[HSE06] Sc4InAl2N7 in Cm, neutral In-on-Al antisite (site 2 of 2), 42-atom cell: calculated widest gap in the density of states around EF = 2.172 eV, calculated gap between the highest occupied and lowest unoccupied levels = 2.172 eV
[rVV10] Bi2InSb3Te9 in P3m1, neutral F interstitial, 45-atom cell (remark: doubtful): total spin moment ms of the cell = 0.337 μ_B, largest on-site spin moment = 0.060 μ_B
[N12] Rh6ScZr in P4/mmm, #123, neutral scandium vacancy defect, 32-atom cell, from the pure elements (remark: doubtful: it includes the strain energy of another functional's geometry): formation energy E_f = 4.89 eV
[HSE06] tavorite-type FeHO5S (remark: not the ground state): calculated widest gap in the density of states around EF = 2.989 eV, calculated gap between the highest occupied and lowest unoccupied levels = 2.989 eV, largest on-site spin moment = 4.241 μ_B [experiment: FeHO5S (Pnma): ordered moment = 4.55 μB (for Fe, 4.2 K, neutron powder diffraction)]
[PET-OMat-S (machine-learned potential)] (11-20) Ga2Pd2YZn surface in P-3m1, #164, 4.3 Å film: surface energy = 1.06 J m⁻²
[HSE06] RhAl6Ge2 in P-62m, (10-10) surface, 17.5 Å film: vacuum work function = 3.80 eV
[HSE12] Ag4GeHg2S2SiTe6 in Cm, #8 (remark: doubtful: it includes the strain energy of another functional's geometry): Ag2HgGeSTe3–Ag2HgSiSTe3 mixing energy (Cm endmembers as reference) = -0.061 meV/atom
[PBEsol] Ga2SeSi in I-42d, #122 (remark: doubtful): electron effective mass = 0.07 m_0
[optPBE-vdW] AlAsIn3P3 in Cm, #8, neutral fluorine interstitial, 32-atom cell, from the pure elements (remark: doubtful: it includes the strain energy of another functional's geometry): formation energy E_f = -2.46 eV
[PET-OMat-S (machine-learned potential)] CNb2Se2 in P-3m1, #164, neutral niobium self-interstitial, 35-atom cell, from the pure elements (remark: doubtful: it includes the strain energy of another functional's geometry): formation energy E_f = 1.22 eV
[r2SCAN] MnPt2Pd6 in C2/m (remark: not the ground state): formation energy = -0.21 eV atom⁻¹
[optPBE-vdW] Y2PdCuAl4 in Amm2: average DOS within approximately ±0.4 eV of the Fermi level = 0.363 states/eV per atom
[r2SCAN] Ca4Pd2N in I4/mmm, (100) surface, 9.3 Å film: vacuum work function = 2.72 eV
[HSE06] Si2Ti2W in P4/mbm, #127: calculated energy gap = 0.00 eV
[MACE-MPA-0 (machine-learned potential)] HfPdSi in P21/m, #11: B0 = 176 GPa
[HSE06] AgEuFSe, film, in (101) orientation,, about 11 Å thick, with Te for the outermost Se: magnetization M = 1.75 μB per atom
[PBEsol] Ba2MnS6Sr in Fm-3m, #225: cell volume per atom = 24.9 Å³/atom
[PBEsol] (110) Cr2Mg2O7 surface in C2/m, #12, 9.9 Å film: calculated energy gap = 0.45 eV
[r2SCAN+D3(BJ)+SOC] BaSSr2Te2 in C2/c, #15 (remark: doubtful): electron effective mass = 0.40 m_0
[HSE06] Ti5Rh3 in P63/mcm, neutral Rh vacancy, 32-atom cell, Ti-rich (remark: doubtful: it includes the strain energy of another functional's geometry): formation energy E_f = 1.45 eV
[PBEsol] Ge2HfN8Si3 in R-3m, #166, neutral nitrogen self-interstitial, 28-atom cell: total spin moment ms of the cell = 0.989 μ_B, largest on-site spin moment = 0.180 μ_B
[PBEsol+DMFT] BrCl5Cs2Ni in I4mm, #107, iodine replacing chlorine (site 1 of 2), 20% I: largest local d moment surviving at long times in the paramagnet = 0.000 μ_B, maximum equal-time d-shell moment = 0.952 μ_B
[TASK] Fe5Ga2Mn5 in C2/m, #12, molybdenum replacing iron (next to 3 Fe, 3 Ga and 6 Mn), 20% Mo (remark: doubtful): average DOS within approximately ±0.4 eV of the Fermi level = 0.654 states/eV per atom, spin polarization P close to the Fermi level = -28.75 %, total spin moment ms of the cell = 25.42 μ_B, largest on-site spin moment = 3.377 μ_B
[r2SCAN] Ag6Au5Ga in Immm, #71: average DOS within approximately ±0.4 eV of the Fermi level = 0.260 states/eV per atom
[HSE06] As2B4PSb in R3m, #160: electron effective mass = 0.29 m_0
[optB88-vdW] (010) Ag2Nb3Se6Te surface in Amm2, #38, 15.2 Å film: calculated energy gap = 0.00 eV
[vdW-DF-cx] Pt4S2Se3Te3, sheet (remark: doubtful): ionization energy = 4.35 eV
[r2SCAN] Ba3Nb4O12 in Im-3m, #229, neutral barium antisite on the niobium site, 38-atom cell: average outward displacement of the defect's nearest neighbors = 0.190 Å, largest atomic shift in the host crystal = 0.274 Å
[PBEsol] CaWO4 in I41/amd, V substituting for W, 1 in 6: energy of substitution = 1.67 eV
[LDA] AuBaCu in P-6m2, #187 (remark: doubtful): average DOS within approximately ±0.4 eV of the Fermi level = 0.390 states/eV per atom
[r2SCANh] fergusonite NbO4Y, lutetium replacing yttrium, 1 in 4: calculated widest gap in the density of states around EF = 4.965 eV, calculated gap between the highest occupied and lowest unoccupied levels = 4.965 eV [experiment: undoped NbO4Y (C2/c): optical gap = 4.3 eV (luminescence excitation spectrum)]
[SG4] MoO6W in Pm, #6, freestanding sheet, 1 layer: calculated energy gap = 1.25 eV